Computed values

HSE06 on r2SCAN geometries predicts that an In atom (bonded to 6 O; 3.91 Å from the defect) at an O vacancy holding one H (charge +1; as H on metal; the missing O was bonded to 4 In; nearest metals In at 2.1 Å, In at 2.2 Å, In at 2.6 Å, In at 2.6 Å and In at 3.7 Å) in amorphous indium gallium zinc oxide with an atomic ratio of In:Ga:Zn = 3:1:1 (remark: such values missed their lab check, which had only other elements; a learned potential made the glass; the sign means little, as η is near 1) has a C_Q(¹¹⁵In) of 238 MHz.

optB86b-vdW on r2SCAN geometries gives a V_Al^0 center in cubic OsAl [Pm-3m] (remark: not checked against measurements; the vacancy reconstructs) a formation energy relative to bulk Al of 2.98 eV.

r2SCAN+rVV10 predicts that S/Au(100) with 0.7 S atoms nm⁻² adsorbed on the originally clean surface (1.34 nm^2 surface supercell) has a no. of broken back bonds (whole cell) of 0.

PBEsol ΔSCF on r2SCAN+rVV10 geometries predicts that a C atom (bonded to H and 2 C, and to N of the surface) of intact adsorbed RuCp2 on clean GaN(10-10) surface (adsorbed at a surface density of 1.01 × 10¹⁴ per cm²) (remark: its lab check passed, but had no case like this; partly dissociated, with a bond stretched by over 18%) has an E_B(C 1s) (adsorbate-free surface E_vac = 0, calibrated to one experimental line) of 290.64 eV.

r2SCAN+rVV10 predicts that a surface N atom (bonded to 3 Ta, and to Hf of the adsorbate; level with the adsorbate-free surface's top heavy atom) beside the adsorbed product of the step N-H* + Hf(NMe2)4 → N-Hf(NMe2)3* + HNMe2 on θ-TaN(0001), with a full layer of NH in the places of the next N (adsorbed at a surface density of 1.12 × 10¹⁴ per cm²) (remark: an idealized termination; the program warned about the relaxation's electronic state; the product may have lower forms) has a N-Ta bond length (min) of 2.04 angstrom, a longest N–Ta bond length of 2.09 angstrom and a d(N–Hf_ads) of 2.16 angstrom.

CCSD(T)//ωB97X-D3(BJ) predicts that the homogeneous gas-phase protolytic reaction between InClI2 and HI producing InI3 and HCl has a H(products) − H(reactants) at 298 K of -31.6 kJ/mol.

harmonic transition-state theory on RPBE//rev-vdW-DF2 predicts that the surface reaction Al(C2H5)2I* → Al(C2H5)I* + C2H5* on η2 CuAl(001) (Al/Cu termination, b < c < a setting) has a decadic logarithm of the forward rate coefficient in s⁻¹ at 200 °C of 11.7, a decadic logarithm of the forward rate coefficient in s⁻¹ at 300 °C of 11.8, a decadic logarithm of the forward rate coefficient in s⁻¹ at 400 °C of 12.0, a log10(k_rev/s⁻¹) at 300 °C, per site at unit coverages of 8.5 and a log10 of the fraction of gas-phase collisions with the surface that lead to reaction at 300 °C of -0.7.

HSE06 (partly with r2SCAN force constants) + T-matrix and Boltzmann transport predicts that a Co_i center in zincblende BAs (1 × 10^20 defects per cm^3, each with charge +1 and 2 unpaired electrons, no phonon scattering by free carriers) (remark: the same calculation in r2SCAN missed its lab check on dopants that give free carriers; leaves out scattering by the defect's spin or reorientation; from a small supercell, whose images affect the defect strongly) has a phonon thermal conductivity at room temperature including only the defect's force-constant perturbation and not its mass of 207 W/mK.

r²SCAN predicts that a near-interface O vacancy with 2 N substituted for 2 O beside it, for amorphous HfO2 on amorphous In2O3 (2.4 Å from interface 1 on the amorphous In2O3 side) (remark: one site in one model; one charge is only metastable; the glass itself may hold the carrier; the defect moves or rebonds away from this site; includes a wider rearrangement of the stack; an unsure charge correction; the same calculation in HSE06 missed its lab check) has an ε(+5/0) − E_VBM, a-In2O3 of 1.22 eV.

ωB97M-V//ωB97X-D3(BJ) gives the homogeneous gas reaction in which SnCl4 and SiF4 swap ligands to yield SnCl3F and SiClF3 an Eckart tunneling correction factor for the highest transition state at 100 °C of 1, an Eckart tunneling correction factor for the highest transition state at 200 °C of 1, an Eckart tunneling correction factor for the highest transition state at 300 °C of 1 and an Eckart tunneling correction factor for the highest transition state at 400 °C of 1.

ωB97M-V/SMD//B3LYP-D4 gives water-induced In–O bond scission in aqueous In(OH)2(H2O)-OIn(OH)2(H2O) (a molecular model of In2O3) (+3 explicit H2O, pure H2O, hydrolysis) (remark: this method missed its lab check; includes the metal's uptake of water; the metal may hold too few waters; forms with a further bridge, which can be much lower, were left out) a transition-state electronic energy for In–O bond cleavage relative to separated reactants of -77.9 kJ/mol and an E_el(product complex) − E_el(separated reactants) of -79.9 kJ/mol.

r2SCAN+rVV10 predicts that the reaction Zn-O + H2 → Zn-H + H-O of one molecule with one Zn-O bond in amorphous Zn2SiO4 (at one 3.4 Å bond picked for a low transition state, with the attacked Zn bonded to 3 O, and the leaving O to 1 Si and 1 Zn at angles of 107° and 120° to the bond) (remark: barely checked against measurements; a learned potential made the glass; other bonds change too; probably about 0.2 eV too low, to judge by coupled cluster on molecules; the search is unsure in glasses with a metal; reducing the cations instead may be far more favourable; the attacked bond doesn't fully break; counted from a lower form of the glass) has a ΔE‡ (relative to the separated gas molecule and glass) of 0.00 eV.

HSE06 gives the (Ca_Al–F_O) defect complex in α-Al2O3 [R-3c] (ground-state configuration in each charge state) (remark: not checked against measurements) a min eig(P_ij), elastic dipole tensor, q = -2, E_F − E_VBM = 0 (positive for expansion) of 10.0 eV, a middle principal elastic dipole moment at charge -2, Fermi level at VBM (sign convention: positive expands the crystal) of 37.5 eV and an elastic dipole tensor, max. principal value (q = -2, E_F at VBM, > 0 for expansion) of 41.9 eV.

B2GP-PLYP-D3(BJ)//ωB97X-D3(BJ) gives the gas-phase dissociation Sn(hmds)(OH) → Sn(OH) + hmds (hmds: bis(trimethylsilyl)amido) (remark: not checked against measurements) a D_0 of 3.71 eV.

HSE06 at r2SCAN's lattice gives N on O's site next to a vacancy of Sc in cubic Sc2O3 [Ia-3] (charge -3, C1 symmetry, local vibrational mode: the only one found about its light atoms, mainly a stretch of Sc-N) (remark: its lab check passed, but had no case like this; the defect has a further local mode, which wasn't calculated; may lie within the host's longitudinal optical band) a vibrational frequency in the harmonic approximation of 726 cm-1.

r2SCAN+rVV10//rev-vdW-DF2 gives C2H4(a) → CH2CH(a) + H(a) on the Ir(100) facet (remark: not checked against measurements) an energy change of the surface reaction, each species adsorbed on its own of -0.57 eV.

r2SCAN+rVV10 gives Mn-substituted wurtzite ZnO (4.17% cation-site substitution) (no applied stress, one quasirandom Zn46Mn2O48 supercell, single-domain homogeneous reversal by way of the h-BN-type structure) (remark: not checked against measurements; a structure has almost no gap, so the k-mesh may be too coarse) a ferroelectric switching barrier of 103.6 meV per formula unit and an energy difference between the reversed and initial states at fixed dopant positions of 0.0 meV per formula unit.

r2SCAN with half a core hole predicts that an O atom (neighbours Ga at 1.86 Å (which has 4 O), Ga at 1.88 Å (4 O), Zn at 1.90 Å (4 O)) in amorphous In-Ga-Zn oxide (In:Ga:Zn = 1:3:6) (defect-free, quenched sample 5, 1 eV broadening, energy scale calibrated to ZnO's measured peak) (remark: not checked against measurements; a learned potential made the glass) has a σ_peak (O K-edge absorption, 1st of 2 peaks) of 1.39 Mb and a X-ray absorption cross-section σ at the 2nd of 2 O K-edge peaks of 0.47 Mb.

HSE06 predicts that a-InGaZnO (In:Ga:Zn = 10:1:1) with one O atom replaced by F (at an O site with original In–O bond lengths of 2.09, 2.15 and 2.18 Å) (remark: a learned potential made the glass; not checked against measurements; one site in one model) has a Fermi level, counted upwards from the conduction band minimum, at which the ion takes two electrons and parts into a neutral O vacancy and a distant ion (charge +1) of 0.90 eV.

r²SCAN gives the recoil ejection of F from the surface of rearranged form of fluorinated rutile TiO2(110), with terminal F and bridging F (PKA: outermost F with 1 F–Ti bond to the surface, direction: outward normal, cell: 1.15 nm², temperature: 0 K) (remark: not checked against measurements) an unrelaxed removal energy of neutral F (all atoms fixed) of 5.76 eV.

HSE06 predicts that Rh on Si's site in β-Si3N4 [P63/m] (charge 0, spin 1/2, about Cs symmetry, nucleus: N with 2 Si at 1.69 to 1.71 Å and 1 Rh at 1.95 Å, 1.95 Å from the atom with the most spin, mean of 2 alike) has a nitrogen-14 hyperfine interaction tensor eigenvalue closest to zero of 0.11 MHz, an intermediate-magnitude principal value of the ¹⁴N hyperfine tensor of 2.59 MHz, a principal ¹⁴N hyperfine coupling constant of largest magnitude of 17.9 MHz and a core spin-polarisation contribution to the ¹⁴N Fermi contact term of -4.27 MHz.

binary-encounter-Bethe (BEB) theory on Hartree-Fock orbitals with an ωB97M-V threshold gives gaseous Ru(acac)2(cod) (name: bis(acetylacetonato)(1,5-cyclooctadiene)ruthenium) (remark: not checked against measurements) a total electron ionization cross section at 8 eV of 0.286 Å², a total electron ionization cross section at 10 eV of 1.05 Å², a total electron ionization cross section at 12 eV of 2.79 Å², a total electron ionization cross section at 15 eV of 6.89 Å², a total electron ionization cross section at 20 eV of 17.2 Å² and a total electron ionization cross section at 30 eV of 33.7 Å².

r2SCAN molecular dynamics predicts that the recoil ejection of HfF3 from the surface of fluorinated monoclinic HfO2(001), with 7.6 bridging F per nm², then modified (added HF: 0.9 per nm²) (E_kick = 11.89 eV away from the surface along its normal, on HfF3 as a whole incl. bridging ligands, single run, 4 Hf-O and 2 F-Hf anchoring bonds, Hf 1.74 Å below the topmost atom, 1.06 nm² cell, 0 K, fragment tracked as kicked atoms with attached ligands, dissociated ones removed) (remark: may be off, as the trajectory didn't conserve energy well) has a surface-normal kinetic energy of the escaping fragment at 218.21 fs of 0.46 eV, a surface-normal kinetic energy of the escaping fragment at 300.71 fs of 0.44 eV and a surface-normal kinetic energy of the escaping fragment at 419.23 fs of 0.23 eV.

r²SCAN predicts that an O atom (bonded to 2 In and 1 Ga; 3.28 Å from the defect) at interstitial H (charge -1; as a hydroxyl; nearest metals Ga at 2.5 Å, In at 2.7 Å, In at 2.9 Å, In at 2.9 Å and In at 3.0 Å) in amorphous In-Ga-Zn oxide (In:Ga:Zn = 3:2:1) (remark: such values missed their lab check; a learned potential made the glass; it may ionize in a larger cell; metals trap two of the electrons, and in HSE06 such forms are almost never as stable as charge +1; includes a lasting rearrangement of the glass) has a C_Q(¹⁷O) of 4.38 MHz and an asymmetry parameter η of the electric field gradient tensor of 0.53.

PBE0-D3(BJ)/SMD//B3LYP-D4 with no outer waters gives the aqueous conversion of [Sn(CH2N5)(OH)(H2O)2] (distorted seesaw, singlet, ligand bound by 1 ring N) to [Sn(CH2N5)(OH)(H2O)] (trigonal pyramidal, singlet, ligand bound by 1 ring N) (balanced by liquid water; ligand, in any protonation state: 5-aminotetrazolate) (remark: not checked against measurements) a ΔG°(25 °C) of -5.6 kJ/mol.

harmonic transition-state theory on RPBE//rev-vdW-DF2 predicts that the decomposition of HCOOH* into CHOH* and O* over Ru(0001) with MeCp preadsorbed at 1.9 × 10¹⁴ cm⁻² (cell cross-section 1.59 nm^2) has a decadic logarithm of the forward rate coefficient in s⁻¹ at 200 °C of 2.2, a decadic logarithm of the forward rate coefficient in s⁻¹ at 300 °C of 3.9 and a decadic logarithm of the forward rate coefficient in s⁻¹ at 400 °C of 5.2.

r²SCAN predicts that Ta on Si's site at the C core of the basal 30° Shockley partial in SiC [P63mc] (4H polytype, Burgers vector 1/3⟨1-100⟩, line along ⟨11-20⟩, glide plane (0001), core structure: glide set, with its core atoms paired along the line, one defect per 12.3 Å of line) (remark: this method missed its lab check in Si) has an E_b to the dislocation (E_b > 0 attractive), E_F − E_VBM = 0.44 eV of 0.79 eV and an E_b to the dislocation (E_b > 0 attractive), E_F − E_VBM = 1.85 eV of 1.96 eV.

RPBE//rev-vdW-DF2 predicts that SiH4(ads) → SiH3(ads) + H(ads) on NbSi2(10-12) (Si termination, Nb precoverage 16.9 nm⁻²) (cell cross-section 1.53 nm^2) (remark: the surface itself rearranges; the layer rearranges into a lower form than its reference; an adsorbed state may be short-lived; counts from the reactant's rearranged layer; the layer is metastable) has an E_a,rev (from separately adsorbed products) of 0.70 eV.

ωB97M-V/C-PCM//B3LYP-D4 gives aqueous acid attack by H3O⁺ on cluster-modeled SiGe (GeH(OH)2-SiH3) with hydrolytic Ge-Si bond rupture (3 more waters included explicitly, 1 mol dm⁻³ etchant, proceeds dissociatively) (remark: this method missed its lab check; probably too high, as the hydronium must stay beside the bond; ωB97M-V's barriers for Ge and SiGe are far above those from measured etch rates) an effective activation Gibbs energy at 25 °C (maximum rise above the lowest preceding minimum, reactants included) of 211.0 kJ/mol and a log10(k_Eyring/s⁻¹) per bond at 25 °C with 1 mol/L etchant of -24.2.

r²SCAN gives interstitial B at the coincidence interface of tetragonal MoSi2(110) with TiN(001) (1.06 nm² of interface per solute atom, surface cell ratio 6:12, relative rotation 1.7°, residual TiN strain 2.7% / -3.8%) (remark: this method missed its lab check; an idealized interface, with no sites tried inside the TiN) a solute-induced change in the work of separation per solute atom in the Rice-Wang model, solute on the TiN side after fracture (negative = embrittling) of 2.33 eV and a solute-induced change in the work of separation per unit area, with the solute left on the TiN fracture surface of 0.35 J/m^2.

DD-PBE0 on HSE06 geometries predicts that the (N_P–H_i) defect complex in zincblende InP (charge 0, spin 1/2, about C3v symmetry, nucleus: H with 1 N at 1.03 Å, part of the defect, 2.32 Å from the atom with the most spin) has an isotropic hyperfine constant a of the ¹H nucleus of -18.2 MHz, a ¹H anisotropic hyperfine constant b (A∥ = a + 2b) of 17.5 MHz and a Voronoi atomic spin population ρ of 0.199 electrons.

rev-vdW-DF2//r2SCAN+rVV10 predicts that F2 on fluorinated cubic bixbyite In2O3(111) with F_br at 3.4 nm⁻² (coverage 0.56 per nm², reacted: split into 2 × F (on In), 1 F-F bond opened) (remark: not checked against measurements; other products may be lower) has a reactive adsorption energy relative to the gas-phase molecule (negative = exothermic) of -2.85 eV.